NV⁻ in 3C-SiC by PBE (216 sites) -> fine-structure parameter D 969.7 MHz, non-axial zero-field splitting parameter E 2.02 MHz, Fermi contact hyperfine coupling a of ¹³C at C1 53.0 MHz, ¹³C anisotropic hyperfine parameter b (C1 site) 21.7 MHz